Simulation summary

crystal & case & functional & remark & activation energy of permeability (peak of the lowest-barrier path across the glass, gas-phase reference) [eV] & E$_a$ for diffusion (highest transition state on the easiest route through the glass vs. the most stable site) [eV] \\
\hline
p-OSG (SiCOH) with 2 CH3 per 3 Si (cell composition Si$_{27}$C$_{18}$O$_{45}$H$_{54}$) & one Kr atom, at the limiting aperture of a single model cell, centered 2.69 Å from the closest atom of the undeformed glass, with a nearest contact of 2.78 Å from diffusant Kr to network H & rev-vdW-DF2 on r2SCAN+rVV10 geometries & not checked against measurements; the glass is a bond-switching model & -0.10 & 0.15 \\